Computed values

Crystal & Symmetry & System & Theory & Result \\
\hline
IrSr$_{3}$O$_{6}$ & #14 & - & DFT-r2SCAN & volume 14.7 Å³/atom \\
δ-GeS$_{2}$ & - & at 300 K & r²SCAN+rVV10 & lattice thermal conductivity 1.9 W/(m K); isotopically pure lattice thermal conductivity 1.9 W/(m K); lattice thermal conductivity in 100 nm grains 1.4 W/(m K); lattice thermal diffusivity 1.3 mm²/s; isochoric heat capacity 1.51 MJ/(m³ K); heat capacity weighted anharmonic linewidth percent of frequency 0.77 \\
NiSnP$_{2}$O$_{8}$ & #11 & - & r²SCAN+U & mean on site force constant (Ni) 184 N/m; mean on site force constant (Sn) 429 N/m; mean on site force constant (P) 1000 N/m; mean on site force constant (O) 356 N/m \\
MgSeO$_{3}$·2H$_{2}$O & #14 & - & DFT-r2SCAN & mean phonon frequency (Mg) 316 cm-1; mean phonon frequency (H) 1697 cm-1; mean phonon frequency (Se) 260 cm-1; mean phonon frequency (O) 425 cm-1 \\
natisite-type TiNa$_{2}$GeO$_{5}$ & - & hole transport & r²SCAN + SOC & Seebeck coefficient at 600 K (doping 1e+18 per cm³) 740 μV/K; Seebeck coefficient at 600 K (doping 1e+19 per cm³) 541 μV/K; Seebeck coefficient at 600 K (doping 1e+20 per cm³) 343 μV/K; Seebeck coefficient at 600 K (doping 1e+21 per cm³) 147 μV/K \\
Sc$_{3}$As$_{2}$Te & #194 & - & DFT-r2SCAN & electron phonon coupling lambda 0.13; three lowest branches share of lambda 5 %; superconducting temperature 0.00 K; superconducting temperature anisotropic 0.00 K; Sommerfeld coefficient with phonon enhancement 4.7 mJ/(K² mol of formula units); states of both spins at Fermi level 0.29 per eV per atom \\
LaPdAs & P63/mmc & electrons & HSE06 + SOC & highest power factor over relaxation time (300 K) 5.5 ×10¹⁰ W/(m K² s); highest power factor over relaxation time (600 K) 22 ×10¹⁰ W/(m K² s); highest power factor over relaxation time (900 K) 30 ×10¹⁰ W/(m K² s) \\
GaLiCs$_{2}$F$_{6}$ & #164 & - & DFT-r2SCAN & highest polar longitudinal frequency 573 cm-1 \\